Q: What does HSE give for Pd on the Al site in β1-Cu3Al [Fm-3m] (with 12.5% palladium)?
A: The density of states within about 0.4 eV of the Fermi level is 0.216 states/eV per atom.

Task: estimate the r²SCAN+SOC result for a neutral Zn vacancy (site 4 of 7) in CaPdZn11 [P-1] (26-atom cell, from the pure elements) (remark: doubtful: it includes the strain energy of another functional's geometry).
Answer: formation energy 0.79 eV

Task: estimate the HSEsol result for the (010) facet of ordered Mg0.5Zn0.5Se [Pmc21] (21.3 Å thin film).
Answer: calculated band gap 2.88 eV

Q: What does optB88-vdW give for triclinic RhBi2?
A: The density of states within about 0.4 eV of the Fermi level is 0.334 states/eV per atom.

Task: estimate the HSE result for the (11-20) facet of ordered Mg0.2Cd0.8S0.4Te0.6 [R3m] (4.4 Å thin film).
Answer: calculated band gap 3.05 eV

Q: What does HSE give for the (001) facet of S1 Se1 Sn1 [F-43m] (10.6 Å thin film)?
A: The calculated smallest direct gap is 1.257 eV.

Q: What does GGA-PBEsol give for Lu on the Y site in La1 Os4 Y1 [F-43m] (1 of 4 replaced)?
A: The substitution energy is -0.01 eV.

Task: estimate the GGA-PBEsol result for As on the Ge site in Ga1 Ge3 Te4 Y8 [R-3m] (1 of 6 replaced).
Answer: density of states within about 0.4 eV of the Fermi level 0.388 states/eV per atom

Task: estimate the GGA-PBEsol result for Ni1 Zn5 [Amm2].
Answer: volume 12.9 Å³ per atom

Q: What does PET-OMAD-S (machine-learned potential) give for a neutral Ca vacancy defect in Ca1 Ge1 N1 [P4/nmm] (24-atom supercell, elemental reference states)?
A: The formation energy is 4.00 eV.

Q: What does MACE-MPA-0 (machine-learned potential) give for a neutral Mo self-interstitial in C3 Mo4 Ta2 [C2/m] (27-atom supercell, elemental reference states)?
A: The formation energy is 6.80 eV.

Q: What does r²SCAN give for Ti2Rh2CoCuAl2 [P-4m2]?
A: The lattice constant a is 4.247 Å and the lattice constant c is 6.025 Å.

Task: estimate the GGA-PBEsol result for ordered Ba0.25Sr0.25Ca0.5ZnSn [C2/m].
Answer: volume 25.8 Å³ per atom

Q: What does r²SCAN give for a neutral Mg antisite on the Rh site in C1 Co2 Mg1 Rh1 [P4/mmm] (30-atom supercell, elemental reference states) (remark: doubtful)?
A: The formation energy is 1.16 eV.

Task: estimate the r²SCAN result for a neutral Ba antisite on the Zn site in Ba3 O4 Zn1 [R-3c] (32 atoms/cell).
Answer: calculated widest gap near the Fermi level 2.481 eV and calculated gap between filled and empty levels 2.481 eV

Q: What does r²SCAN+rVV10 give for Fe2 N1 Ni1 Zn1 [P4/mmm]?
A: The density of states within about 0.4 eV of the Fermi level is 0.513 states/eV per atom, the spin polarisation near the Fermi level is -56.97 % and the largest spin moment on one atom is 2.456 μB.